Task: estimate the WC result for CoMoSi in Amm2 (ε = +1.5% along [001], all other strain components zero).
Answer: density of states N(E) averaged over approximately EF ± 0.4 eV 0.695 states/eV per atom

Task: estimate the optB88-vdW result for PdPtFe₂ in P4/mmm.
Answer: density of states N(E) averaged over approximately EF ± 0.4 eV 0.769 states/eV per atom, electron spin polarization in an energy window around EF -54.74 % and largest atomic spin magnetic moment 2.937 μ_B

Q: What does DFT-PBEsol give for Cr₇Ta₆ in R3̄m (same cell size and shape as W₆Cr₇)?
A: The density of states N(E) averaged over approximately EF ± 0.4 eV is 0.874 states/eV per atom.

Q: What does WC give for MnTe in R3̄m?
A: The density of states N(E) averaged over approximately EF ± 0.4 eV is 0.269 states/eV per atom and the largest atomic spin magnetic moment is 4.024 μ_B.
In experiments on MnTe (NiAs type, P63/mmc), the ordered moment is 5 μB (for Mn).

Task: estimate the WC result for Gd2Co7-type Ni₇La₂ (biaxially strained by +2% in the (0001) plane).
Answer: density of states N(E) averaged over approximately EF ± 0.4 eV 0.945 states/eV per atom

Q: What does SCAN give for TiZrGe₂Se₈ in Immm?
A: The density of states N(E) averaged over approximately EF ± 0.4 eV is 0.377 states/eV per atom.

Q: What does GFN1-xTB (tight binding) give for MoSnTi₂S₈ in C2/m (strained +5.4% in shear between [010] and [100])?
A: The density of states N(E) averaged over approximately EF ± 0.4 eV is 0.614 states/eV per atom, the ΔE vs. the undeformed cell is 4.739 meV per atom and the tangential stress is 1.468 GPa.

Task: estimate the DFT-PBEsol result for Ni₁₀ZrSr in P6/mmm.
Answer: density of states N(E) averaged over approximately EF ± 0.4 eV 1.199 states/eV per atom, electron spin polarization in an energy window around EF -32.70 % and largest atomic spin magnetic moment 0.355 μ_B

Task: estimate the PBE+D3(BJ) result for TaS₂ in C2/m.
Answer: density of states N(E) averaged over approximately EF ± 0.4 eV 0.439 states/eV per atom

Task: estimate the WC result for Co₇V₄Ge₆ in Im3̄m.
Answer: density of states N(E) averaged over approximately EF ± 0.4 eV 1.017 states/eV per atom, electron spin polarization in an energy window around EF 39.46 % and largest atomic spin magnetic moment 0.829 μ_B

Q: What does r²SCAN+rVV10 give for Ru₂Sc₂AsP in P6̄?
A: The density of states N(E) averaged over approximately EF ± 0.4 eV is 0.346 states/eV per atom.

Task: estimate the DFT (LDA) result for Cd₃Ge₂MgO₆ in P4mm (remark: doubtful).
Answer: density of states N(E) averaged over approximately EF ± 0.4 eV 0.096 states/eV per atom

Task: estimate the DFT-PBEsol result for TaMn2 in P63/mmc (remark: doubtful: the average over energy may be far from the value at the Fermi level itself, and can even change the other way).
Answer: density of states N(E) averaged over approximately EF ± 0.4 eV 1.421 states/eV per atom

Task: estimate the DFT-PBE result for Pd₂Pt in Cmcm (remark: doubtful).
Answer: density of states N(E) averaged over approximately EF ± 0.4 eV 1.597 states/eV per atom

Q: What does DFT-PBE give for Al₃Nb₃C₅ in P6₃/mmc?
A: The density of states N(E) averaged over approximately EF ± 0.4 eV is 0.295 states/eV per atom.

Task: estimate the DFT-r2SCAN result for AlNb₄C₃ MAX phase.
Answer: density of states N(E) averaged over approximately EF ± 0.4 eV 0.288 states/eV per atom